DFT results

Hg3Al2S6 in R3, Sn substituting for Al (site 1 of 2), 1 in 6; PBEsol (remark: doubtful); net μ_spin per cell 0.343 Bohr magnetons; maximum site-projected spin moment 0.067 Bohr magnetons
orthorhombic MgSiN2 in Pna2_1, no. 33, Al-for-Si substitution (AlSi), 12.5% Al-doped; PBEsol (remark: doubtful: the moment doesn't fit the electron count, so bands are partly filled on this k-mesh); net μ_spin per cell 0.524 Bohr magnetons; maximum site-projected spin moment 0.046 Bohr magnetons
tetragonal HfZr3O8 in I-42m, no. 121, N-for-O substitution (NO) (next to 1 Hf and 1 Zr), 1 out of 16; PBE (remark: doubtful); net μ_spin per cell 1 Bohr magnetons; maximum site-projected spin moment 0.438 Bohr magnetons
monoclinic Li5TaO5 in C2/m, no. 12, F-for-O substitution (FO) (site 2 of 3), 10% F-doped; HSE06 (remark: doubtful: the k-mesh, or the interpolation on it, may be too coarse); net μ_spin per cell 0.000 Bohr magnetons; maximum site-projected spin moment 0.000 Bohr magnetons
rhombohedral Sc2InAlO6 in R3, no. 146, Cd-for-Al substitution (CdAl), 1 out of 4; r2SCAN; net μ_spin per cell 1 Bohr magnetons; maximum site-projected spin moment 0.129 Bohr magnetons
α-quartz SiO2, N-for-O substitution (NO), 1 out of 18; PBEsol; net μ_spin per cell 1 Bohr magnetons
trigonal AlGaN2 in P3m1, no. 156, Zn-for-Ga substitution (ZnGa), 1 out of 9; PBEsol (remark: doubtful: the moment doesn't fit the electron count, so bands are partly filled on this k-mesh); net μ_spin per cell 0.832 Bohr magnetons; maximum site-projected spin moment 0.106 Bohr magnetons
hexagonal Fe2Se3O9 in P6_3/m, no. 176, neutral Fe vacancy defect (VFe), 28-atom supercell; PBE+U (remark: not the ground state); net μ_spin per cell 12 Bohr magnetons; maximum site-projected spin moment 4.170 Bohr magnetons
Cu2AlGaS4 in P-3m1, neutral Ga vacancy, 32-atom cell; AM05 (remark: doubtful); net μ_spin per cell 0.007 Bohr magnetons; maximum site-projected spin moment 0.001 Bohr magnetons
orthorhombic BaSi2 in Pnma, no. 62, Ga-for-Si substitution (GaSi) (site 3 of 3), 1 out of 16; PBEsol (remark: doubtful); net μ_spin per cell 0.220 Bohr magnetons; maximum site-projected spin moment 0.020 Bohr magnetons
tetragonal ZnFe2O4 in I4_1/amd, no. 141, Ni-for-Fe substitution (NiFe), 1 out of 8; PBE (remark: doubtful: the moment doesn't fit the electron count, so bands are partly filled on this k-mesh); net μ_spin per cell 5.573 Bohr magnetons; maximum site-projected spin moment 3.773 Bohr magnetons
paramelaconite (Cu4O3), neutral Cu vacancy defect (VCu) (2-fold site), 28-atom supercell; PBE (remark: doubtful); net μ_spin per cell 2.322 Bohr magnetons
WSeS in P-6m2, neutral W vacancy (next to 3 S and 3 Se), 36-atom cell; LDA (remark: doubtful); net μ_spin per cell 0.216 Bohr magnetons; maximum site-projected spin moment 0.049 Bohr magnetons
Mg8S7Se in P3m1, P substituting for S (site 3 of 7), 4.76% P; mBJ; net μ_spin per cell 1 Bohr magnetons; maximum site-projected spin moment 0.372 Bohr magnetons
monoclinic Sn3Si3N8 in Pm, no. 6, Al-for-Si substitution (AlSi) (site 2 of 3), 1 out of 6; WC (remark: doubtful: the moment doesn't fit the electron count, so bands are partly filled on this k-mesh); net μ_spin per cell 0.774 Bohr magnetons; maximum site-projected spin moment 0.143 Bohr magnetons
willemite-II Si3N4, Al-for-Si substitution (AlSi), 1 out of 12; PBEsol; net μ_spin per cell 1 Bohr magnetons; maximum site-projected spin moment 0.061 Bohr magnetons